Formula, Symmetry, Functional, Formation energy [eV per atom]
Al₂Mn₃Ge, No. 12, DFT (r2SCAN), -0.25